DFT results

PH3 adsorbate on the (0001) surface of α-quartz SiO2 with a geminal silanol coverage of 9.7 per nm², molecular adsorption, coverage 0.70 nm⁻² by ωB97M-V//r2SCAN+rVV10 (remark: the same calculation in r2SCAN+rVV10 missed its lab check) => E_ad (negative values indicate attraction to the surface) -0.26 eV